Simulation summary

| crystal | case | method | remark | intrinsic Ec from the steepest slope of the path (forward) [MV/cm] | Ec (intrinsic, max. path slope, backward) [MV/cm] |
|---|---|---|---|---|---|
| wurtzite AlN with Y on 33.3% of the cation sites | (0001) film at -2% biaxial strain, one quasi-random Al32Y16N48 cell, uniform polarization reversal through the layered hexagonal structure | DFT (PBEsol) | the same calculation in r2SCAN+rVV10 missed its lab check; real films switch at far lower fields | 35.7 | 35.8 |